wurtzite AlSb [P63mc] by HSE06@PBE => calculated lowest direct bandgap 1.508 eV [measured: AlSb (phase not stated): smallest direct gap 2.3 eV (298 K, at zone centre)]
Sn3GeO8 [Pmmm, no. 47], under +1.5% shear between [001] and [010] by PBE0@PBE => calculated lowest direct bandgap 2.845 eV
CuGaSeTe [I2_12_12_1, no. 24], under biaxial strain of +1% in the (001) plane by LDA => min. optical phonon freq. at Γ (imag. as negative) 59.37 cm⁻¹
ScNbO4 [P-4m2], at 12 GPa by PW91 => m_h* (harmonic average over directions) 1.135 m_0
GaAl11 [Amm2] by PET-MAD-S 1.6 (machine-learned potential) => min. optical phonon freq. at Γ (imag. as negative) 65.28 cm⁻¹
TaBiS5 [Pm] by PBEsol (remark: doubtful: it relaxed to a cell whose proportions differ from the given one's by over 8%) => average volume per atom 26 Å3/atom
ZrGe [Fm-3m, no. 225] by LDA (remark: without LO-TO splitting) => highest Γ-point phonon frequency 257 cm⁻¹
Al4TeSeS2 [P3m1] by MACE-MPA-0+D3(BJ) (machine-learned potential) => isotropic shear modulus μ (Hill approximation) 13.45 GPa, isotropic Young's modulus in the Voigt–Reuss–Hill (VRH) scheme 34.60 GPa, elastic stiffness c11 63.51 GPa, elastic stiffness c12 22.82 GPa, elastic stiffness c13 16.67 GPa, elastic stiffness c33 27.30 GPa
Ga5AlN6 [P3m1, no. 156] by HSE06@PBE => calculated lowest direct bandgap 3.473 eV
beta-quartz GeO2 [P6_222, no. 180] by PBEsol => cell parameter a 5.409 Å, cell parameter along the c axis 5.941 Å, theoretical density 3.463 g/cm^3, minimum pair distance r_min around Ge sites 1.754 Å [measured: GeO2 (α, tetragonal, P42/mnm): density 6.239 g/cm³ (293 K)]
Pd2Ru2GeSi [P-6m2, no. 187] by MACE-MPA-0 (machine-learned potential) (remark: without LO-TO splitting) => highest Γ-point phonon frequency 291 cm⁻¹
thortveitite-type Y2Si2O7, under biaxial strain of +3% in the (001) plane by PBEsol => d_max from Si to its first coordination shell 1.654 Å, strain perpendicular to the (001) plane -3.476 %
Ti2CN [Pmm2, no. 25] by GFN1-xTB (tight binding) => average volume per atom 10 Å3/atom
bcc Fe [Im-3m] by r2SCAN => Debye temperature from elastic constants 425.5 K [measured: Debye temperature 470 K (α (bcc), ferromagnetic)]
awaruite (Ni3Fe) by LDA (remark: doubtful) => Fermi velocity averaged over the Fermi surface 2.956 10⁵ m/s
Sn2PtS4Se2, sheet, -1.6% biaxial strain in its plane by PBEsol => total energy per atom referenced to zero strain 5.796 meV/atom, average in-plane stress σ_2D (+ tensile, − compressive) -1.547 N/m
RbOH [P2_1/m, no. 11], under biaxial strain of +0.75% in the (010) plane by LDA => average volume per atom 15 Å3/atom
AlZn [P-6m2] by PBEsol => average volume per atom 15 Å3/atom
Ca2TiSnO6 [P4/mmm], on the lattice of Pb2TiSnO6 by HSE06 => calculated band gap 3.2 eV
CoNbAl6 [C2/m] by PET-OMat-S (machine-learned potential) => min. optical phonon freq. at Γ (imag. as negative) 80.19 cm⁻¹
Cd4SSe2Te [P3m1], P3m1 order with 30% unlike pairs by PET-MAD-S 1.6 (machine-learned potential) => relative energy vs. the P3m1 ordering with 40% heteroatomic pairs 0.122 meV/atom
Cd3Al2SiO8 [Cm, no. 8] by SevenNet-0 (machine-learned potential) => ΔH_f -1.9 eV/atom
Mo2SeTe3 [P3m1, no. 156], under biaxial strain of -0.75% in the (0001) plane by PBE+D3(BJ) => strain perpendicular to the (0001) plane 0.343 %
BN [P-6m2, no. 187], under 1.5 GPa pressure by LDA => min. optical phonon freq. at Γ (imag. as negative) 66.42 cm⁻¹